DFT results

monoclinic SrCuInS3 (space group P2_1/m), Cu_In defect, at the defect's most favorable μ limit; r²SCAN with HSE06 band edges (remark: further charges may be stable); formation energy (E_F = E_g/2) 0.38 eV
orthorhombic Y2WO6 (space group P2_12_12_1), Zr_Y defect, at (0.02, 0.1, 0.47), Wyckoff 4a; r²SCAN with HSE06 band edges (remark: further charges may be stable); (+/0) thermodynamic transition level above the valence band edge 3.84 eV; donor ionization energy (+/0) 1.15 eV
Mg0.378Pb0.622Se (space group Fm-3m), random substitutional alloy; HSE06; calculated energy gap including spin-orbit interaction 1.24 eV
1T-SiTe2 (space group P-3m1), neutral Te vacancy, Te-rich; r²SCAN+rVV10; defect formation enthalpy ΔH_f 0.59 eV